Calculated properties

- MoVS4 (P-3m1): GGA-PBE net spin moment 0.1 μB per atom
- CoAg (P-6m2): GGA-PBE net spin moment 0.9 μB per atom